Formula, Space group, System, experimental value, Method, Remark, Result
BaZnAuGa2, Imm2, on the lattice of BaMgAuGa2, -, vdW-DF2, -, average DOS within approximately ±0.2 eV of the Fermi level 0.578 states/eV per atom
rhombohedral YWN3, R3c, -2% uniaxial strain along [11-20], -, PBEsol, without LO-TO splitting, highest-frequency Γ mode without LO–TO splitting 978 cm^-1
monoclinic Ba6SnPb2Ge3, C2, -, -, r2SCAN, -, crystallographic density Dx 5.845 g/cc; mean distance to the closest neighbouring atom 3.215 angstrom; lattice parameter a 10.58 angstrom; unit-cell edge length b 12.36 angstrom; c-axis length 6.981 angstrom; β angle of the conventional unit cell 101.5 deg
rhombohedral ordered SnSe0.8Te0.2, R-3m, -, -, r2SCAN, -, "crystallographic density Dx 6.108 g/cc; mean distance to the closest neighbouring atom 3.030 angstrom; lattice parameter a 4.309 angstrom; c-axis length 52.61 angstrom; ⟨dNN⟩ (Sn site, 6-fold coordination) 3.044 angstrom"
tetragonal BeZnTe2, P-4m2, -1.6% uniaxial strain along [110], -, r2SCAN, -, lattice parameter a 4.130 angstrom; c-axis length 5.957 angstrom; crystallographic density Dx 5.387 g/cc; mean distance to the closest neighbouring atom 2.513 angstrom; shortest Te–X distance (X in the first shell) 2.477 angstrom; maximum distance from Te to its first-shell neighbors 2.619 angstrom
YCu4Ag, F-43m, on the lattice of YPd4Ag, -, r2SCAN, without LO-TO splitting, highest-frequency Γ mode without LO–TO splitting 175 cm^-1
CaF2, Fm-3m, -, band gap 12.0 eV (298 K), RS-DDH, -, theoretical bandgap 12.20 eV
hexagonal MgNi2Al, P63/mmc, -, -, HSEsol, -, theoretical bandgap 0.00 eV
Hf5In, P-62m, -, -, PBEsol, -, B0 114 GPa
monoclinic PdNb2S4Se2, C2/m, -0.5% uniaxial strain along [010], -, HSE12s, -, theoretical bandgap 0.00 eV
Ba2Cu2CoO2S2, I4/mmm, at 12 GPa, -, PBEsol, -, volume change -10.26 %
tetragonal ZrTi2Si2, P4/mbm, -, -, PBEsol, -, B0 146 GPa
monoclinic Ag2Ga2SSe3, C2, +1.6% biaxial strain in the (001) plane, -, N12, -, theoretical lowest direct bandgap 0.637 eV
NaCl-type SrSe, -, -, -, LDA, -, G_Hill 31.43 GPa; Young's modulus E in the Hill approximation 77.98 GPa; second-order elastic constant C11 119.9 GPa; second-order elastic constant C12 15.16 GPa; second-order elastic constant C44 22.05 GPa; Poisson's ratio (Voigt–Reuss–Hill average) 0.240
orthorhombic ordered In0.75Ga0.25P, Amm2, -, -, r²SCAN+D3(BJ)-ATM, -, maximum phonon frequency at Γ (simulation cell) 366.1 cm^-1; mixing enthalpy with respect to P42/mnm GaP and P42/mnm InP 22.04 meV per atom
cubic ZrAgSn, F-43m, -, -, rev-vdW-DF2, -, average DOS within approximately ±0.2 eV of the Fermi level 0.671 states/eV per atom; average band velocity magnitude at EF 4.290 10⁵ m/s
monoclinic GaBP2, Cm, -, -, GAM, -, harmonic average of the effective mass of holes over crystal directions 0.370 mₑ; mixing enthalpy with respect to P63mc BP and P63mc GaP 269.6 meV per atom
monoclinic KLiSnS2, C2/m, at 3 GPa, -, HSE06, -, V/N 23.6 A^3/atom
orthorhombic Cs3Au2I, Immm, -, -, LDA, doubtful, harmonic average of the effective mass of holes over crystal directions 1.256 mₑ
TaIrRhZn, I-4m2, +0.75% uniaxial strain along [001], -, PBEsol, -, lowest q = 0 optical phonon frequency ν_opt (minus sign if imaginary) 132.4 cm^-1
cubic NaLaOsH6, F-43m, -, -, HSE06, -, second-order elastic constant C44 35.13 GPa; Poisson's ratio (Voigt–Reuss–Hill average) 0.260; longitudinal sound velocity vl (polycrystalline) 4.324 km s⁻¹; transverse wave speed cT in a polycrystalline solid 2.463 km s⁻¹; Debye temperature derived from elastic moduli 368.1 K
monoclinic CdZn3Se2STe, Cm, -, -, Stillinger-Weber (force field), without LO-TO splitting, highest-frequency Γ mode without LO–TO splitting 408 cm^-1
tetragonal B7N4P3, I-4m2, -, -, PBEsol+D3(BJ), doubtful: it includes the strain energy of another functional's geometry, enthalpy of formation -0.61 eV atom⁻¹
rhombohedral Hf2VS3Se3, R3, -, -, rVV10, -, V/N 22.7 A^3/atom